First-principles data

Task: estimate the r2SCAN result for Ta at the Σ3 symmetric tilt boundary with (112) boundary plane and [1-10] tilt axis in fcc Cu (one impurity atom per 0.63 nm²) (remark: not checked against measurements).
Answer: solute segregation energy at the as-cleaved fracture surface, no redistribution to more stable sites, relative to a substitutional site in bulk Cu (negative means attraction to the surface) 0.43 eV